Calculated properties

## CrTi2ZrN4 (space group No. 139), point defect V_Ti[0], 32-atom cell, chemical potentials of the pure elements
r²SCAN results
E_form: 2.95 eV

## Cd2HgTe3 (space group C2), neutral Hg-on-Te antisite (3-fold site), 24-atom cell, from the pure elements
HSE06 results
remark: doubtful: it includes the strain energy of another functional's geometry
E_form: 1.66 eV

## Zr4C3P (space group No. 166), point defect V_Zr[0] (3-fold site), 32-atom cell, chemical potentials of the pure elements
r2SCAN+SOC results
remark: doubtful: it includes the strain energy of another functional's geometry
E_form: 6.76 eV

## Nb2VCN2 (space group No. 156), point defect N_i[0], 48-atom cell, chemical potentials of the pure elements
r²SCAN results
E_form: 3.24 eV

## RuNiAl12 (space group Amm2), neutral Al vacancy (next to 9 Al, 1 Ni and 1 Ru), 28-atom cell, from the pure elements
r2SCAN-L results
remark: doubtful: it includes the strain energy of another functional's geometry
E_form: -0.25 eV

## PtPd9Au2 (space group P4/mmm), neutral Au vacancy, 24-atom cell, from the pure elements
PBEsol results
E_form: 1.78 eV

## Au2CuSn3 (space group No. 149), point defect V_Cu[0], 36-atom cell, chemical potentials of the pure elements
SevenNet-l3i5 (machine-learned potential) results
E_form: 0.15 eV

## Ti2WCo9 (space group No. 160), point defect Ti_Co[0] (site 2 of 3), 36-atom cell, chemical potentials of the pure elements
r²SCAN results
E_form: -0.13 eV

## ordered Cs0.5Rb0.5InO (space group No. 8), point defect H_i[0], 36-atom cell, chemical potentials of the pure elements
PBEsol+D3 results
remark: doubtful: it includes the strain energy of another functional's geometry
E_form: 0.53 eV

## Au4Cu (space group No. 12), point defect V_Cu[0], 30-atom cell, Au-rich growth conditions
r2SCAN+SOC results
E_form: 0.45 eV

## In4Ga3AlP8 (space group Pm), neutral In vacancy (site 1 of 4), 32-atom cell, from the pure elements
r²SCAN results
remark: doubtful
E_form: 4.20 eV

## CaZnAl (space group No. 12), point defect O_i[0], 36-atom cell, chemical potentials of the pure elements
r²SCAN results
E_form: -4.19 eV

## Ca3Cu2Ga9 (space group No. 12), point defect V_Ga[0] (8-fold site), 28-atom cell, chemical potentials of the pure elements
AM05 results
remark: doubtful: it includes the strain energy of another functional's geometry
E_form: 1.47 eV

## GaB4P5 (space group No. 160), point defect H_i[0], 30-atom cell, chemical potentials of the pure elements
PET-OMAD-S (machine-learned potential) results
E_form: 1.22 eV

## ordered Y3Ta0.5Nb0.5O7 (space group No. 12), point defect Nb_i[0], 44-atom cell, chemical potentials of the pure elements
LDA results
remark: doubtful: it includes the strain energy of another functional's geometry
E_form: 2.23 eV

## Ca5As4P4 (space group C2/m), neutral As vacancy, 26-atom cell, from the pure elements
LAK results
remark: doubtful: it includes the strain energy of another functional's geometry
E_form: 2.13 eV

## NpOS (space group No. 129), point defect V_Np[0], 24-atom cell, chemical potentials of the pure elements
PBEsol results
remark: doubtful
E_form: 5.85 eV

## Zn6S5Se (space group No. 6), point defect S_i[0], 24-atom cell, chemical potentials of the pure elements
MACE-MPA-0 (machine-learned potential) results
E_form: 2.09 eV

## YHBrI, point defect V_Br[0] in a sheet, 36-atom cell, chemical potentials of the pure elements
r2SCAN+rVV10 results
E_form: 4.10 eV

## CdZn3S2Se2 (space group Pm), neutral Zn-on-Cd antisite, 32-atom cell, from the pure elements
SevenNet-l3i5 (machine-learned potential) results
E_form: -0.23 eV

## CsMgBr3 (space group No. 194), point defect V_Cs[0], 30-atom cell, chemical potentials of the pure elements
LDA results
remark: doubtful: it includes the strain energy of another functional's geometry
E_form: 5.53 eV

## NbVW2 (space group No. 216), point defect v_V[0], 32-atom cell, chemical potentials of the pure elements
PBEsol results
E_form: 3.37 eV

## Ge5Si7 (space group P-4m2), neutral Ge interstitial, 48-atom cell, Ge-rich
PBEsol results
E_form: 3.34 eV

## Zr3AlC (space group Cmcm), neutral C vacancy, 30-atom cell, from the pure elements
MACE-MPA-0 (machine-learned potential) results
E_form: 2.40 eV

## CaAuZnGa2 (space group No. 44), point defect Ca_Ga[0] (4-fold site), 25-atom cell, chemical potentials of the pure elements
HSE06 results
remark: doubtful: it includes the strain energy of another functional's geometry
E_form: 1.07 eV

## Pt2Te3 (space group No. 167), point defect V_Te[0], 30-atom cell, Te-rich growth conditions
PET-OMat-S (machine-learned potential) results
E_form: 1.66 eV

## ordered In0.75Ga0.25Se0.5S0.5 (space group No. 8), point defect V_In[0] (next to 1 Ga, 1 S and 2 Se), 24-atom cell, chemical potentials of the pure elements
rVV10 results
E_form: 2.72 eV

## AuCu2 (space group No. 194), point defect V_Cu[0] (12-fold site), 36-atom cell, Cu-rich growth conditions
HSE06 results
remark: doubtful: it includes the strain energy of another functional's geometry
E_form: 0.28 eV

## BaRh6Ge4 (space group P-6m2), neutral Rh vacancy (5-fold site), 33-atom cell, from the pure elements
TM results
remark: doubtful: it includes the strain energy of another functional's geometry
E_form: 2.28 eV

## Ti2WMoTe8 (space group P-6m2), neutral Te vacancy (site 1 of 4), 48-atom cell, from the pure elements
MS-PBEl results
remark: doubtful: it includes the strain energy of another functional's geometry
E_form: 0.94 eV

## Ca3Ag8Ga (space group No. 8), point defect V_Ca[0] (next to 12 Ag, 3 Ca and 1 Ga), 36-atom cell, chemical potentials of the pure elements
HSE06 results
remark: doubtful: it includes the strain energy of another functional's geometry
E_form: 1.38 eV

## InAlS3 (space group P63/mmc), neutral In interstitial, 30-atom cell, from the pure elements
PET-OMat-S (machine-learned potential) results
E_form: 1.67 eV